Within r2SCAN meta-GGA, tantalum iron arsenide (Ta₄FeAs) [#124] is found to have a Curie-Weiss temperature θCW of 6.1 K.
strontium rhodium platinum boride (Sr₂Rh₄PtB₄) [#69] was studied in r2SCAN meta-GGA, where its optical absorption per unit volume of a small spherical particle in water between 400 and 700 nm equals 20 μm²/μm³ and its optical absorption per unit volume of a small spherical particle in water between 700 and 1350 nm equals 3.6 μm²/μm³.
Within GW (G0W0 from r2SCAN), yttrium iridium oxide (Y₂IrO₆) [#14] is found to have a calculated VBM–CBM gap of 1.54 eV.
calcium tin chloride (CaSnCl₆) [#12] was studied in r2SCAN+rVV10, where its in-plane conduction-band effective mass equals 0.62 mₑ, its electron DOS effective mass equals 0.72 mₑ, its effective conduction band density of states (300 K) equals 1.5e+19 cm⁻³, its energy separation between the two lowest conduction bands equals 3.77 eV, its hole effective mass equals 4.8 mₑ and its in-plane effective mass of holes equals 3.7 mₑ.
K₂IrH₂F₈ [#14] was studied in r2SCAN meta-GGA, where its magnetic ordering (Curie) temperature equals 0.36 K, its magnetic transition temperature from mean-field theory (MFT) equals 0.52 K, its Curie-Weiss temperature θCW equals 0.52 K, its width of the magnon spectrum equals 0.51 meV, its spin-wave stiffness constant D equals 1.4 meV Å² and its micromagnetic exchange stiffness equals 0.00 pJ/m.
thallium mercury oxide (Tl₈HgO₄) [#12] was studied in r2SCAN+rVV10, where its number of electrons in occupied 2p states per O atom equals 4.9 and its mean energy of the filled oxygen 2p states measured from the Fermi level equals -2.92 eV.
Within r2SCAN + spin-orbit coupling, Cu3In3Ta2S8 [C2] is found to have a spin-splitting energy ΔE (VB) of 0.00 meV, an energy separation of the spin-split conduction bands of 24 meV and a k-linear conduction-band spin-splitting coefficient of 0.22 eV Å.
Within r2SCAN meta-GGA, Hf2BSe [R-3m] is found to have a heat of formation of -1.13 eV atom⁻¹.
C₉H₁₁BrN₂O₃ [#2] was studied in r2SCAN+rVV10, where its rate of change of the band gap with pressure equals -48.5 meV/GPa, its calculated band gap volume deformation potential equals 0.69 eV, its calculated change in the smallest direct energy gap per unit volumetric strain equals 0.66 eV and its incompressibility K equals 14.3 GPa.
Within r2SCAN+rVV10, the Pd-Pt-Bi compound PdPtBi₆ [#148] is found to have an unscreened free-electron (Drude) plasma energy of 4.99 eV, a minimum principal-axis bare plasma energy ħω_p,min of 4.69 eV, a lowest plasmon energy of 15.42 eV, a localized surface plasmon resonance quality factor −ε1/ε2 at 633 nm of 0.93, a solar energy absorption of an opaque layer of 25 % and a VLT (10 nm film) of 19 %.
PrCuO2 [R-3m] was studied in r2SCAN meta-GGA, where its average atomic basin volume of praseodymium from Bader analysis equals 18.2 Å^3, its average atomic basin volume of copper from Bader analysis equals 21.8 Å^3 and its average atomic basin volume of oxygen from Bader analysis equals 15.4 Å^3.
Within r2SCAN meta-GGA, calcium palladium antimonide (CaPd₆Sb) [#123] is found to have an electric field gradient (EFG) Vzz at calcium nuclei of 0.70 ×10²¹ V/m², a ηQ(Ca) of 0.00, a magnitude of the Ca quadrupole coupling constant of 0.691 MHz, a highest pure quadrupole resonance frequency of calcium of 0.148 MHz, an electric field gradient (EFG) Vzz at antimony nuclei of -2.94 ×10²¹ V/m² and a ηQ(Sb) of 0.00.
scandium manganese germanide (Sc₃Mn₂Ge₃) [#193] was studied in r2SCAN meta-GGA, where its volume per atom equals 17.9 Å³ per atom.
Within r2SCAN+rVV10, potassium silver copper telluride (KAgCu₂Te₂) [#12] is found to have a Cu–Cu nearest-neighbor distance of 2.54 Å, a first-neighbor distance r(Cu–Te) of 2.59 Å, a first-neighbor distance r(Ag–Cu) of 2.68 Å and a first-neighbor distance r(K–Te) of 3.53 Å.
copper iron aluminum selenide (CuFeAlSe₄) [#91] was studied in r2SCAN meta-GGA, where its largest on-site spin moment (sphere-integrated) equals 2.41 μ_B, its mean spin-splitting energy over the uppermost 1 eV of the occupied bands equals 0.025 eV, its avg. spin splitting (CBM to CBM + 1 eV) equals 0.023 eV, its highest degree of spin polarisation of an electric current equals 23 % and its energy by which the best altermagnetic configuration is favored over the best non-altermagnetic one equals 4.6 meV per magnetic atom.
pyrochlore yttrium dititanate was studied in r2SCAN meta-GGA, where its average atomic basin volume of yttrium from Bader analysis equals 12.2 Å^3, its average atomic basin volume of titanium from Bader analysis equals 6.8 Å^3 and its average atomic basin volume of oxygen from Bader analysis equals 13.0 Å^3.